{"compound": "HfTaS3Se", "space_group": "P3m1, trigonal", "system": "neutral interstitial H atom, 24-atom supercell, referenced to the pure elements", "method": "PBE+D3(BJ)", "defect formation enthalpy ΔH_f [eV]": 0.33}